Q: What does r²SCAN+D3(BJ) give for a nanosheet of TaMo₂S₆ in Cm (2-layer-thick film)?
A: The D(E) averaged from about 0.2 eV below to about 0.2 eV above E_F is 0.287 states/eV per atom.

Task: estimate the HSEsol+SOC result for the (112̄0) face of BaPd₂Ga in R3̄m (film 8.8 angstroms in thickness) (remark: doubtful).
Answer: D(E) averaged from about 0.2 eV below to about 0.2 eV above E_F 0.479 states/eV per atom

Task: estimate the r2SCAN result for the (100) surface of Ti3InN in C2/m (13.3 Å film).
Answer: D(E) averaged from about 0.2 eV below to about 0.2 eV above E_F 0.789 states/eV per atom

Q: What does PBEsol+SOC give for Nd2Cu2Cd in Cmmm?
A: The D(E) averaged from about 0.2 eV below to about 0.2 eV above E_F is 2.573 states/eV per atom, the maximum local spin moment is 3.127 Bohr magnetons and the maximum absolute site-resolved orbital moment m_orb is 2.213 Bohr magnetons.